DFT results

Compound, Symmetry, System, Method, Result
Sr3CaFe4O12, P4/mmm, "Zn substituting for Fe, 1 in 8", r2SCAN+rVV10, mean density of states in a window of roughly ±0.4 eV centred on EF 0.115 states/eV per atom; spin polarisation near the Fermi level 20.76 %; net spin magnetization integrated over the cell 25.84 Bohr magnetons; maximum site-projected spin moment 3.296 Bohr magnetons
CaMg2Cu4, -, "film, in (100) orientation,, approximately 8 Å thick, indexed in the ordered unit cell, with Ag on the outermost Cu sites", HSE06, theoretical Eg 0.0 eV